Computed values

compound	space group	theory	remark	energy of mixing from NbW and TaW in the Amm2 structure [meV/atom]
Ta2NbW3	Pm	revPBE	doubtful: it includes the strain energy of another functional's geometry	-10.76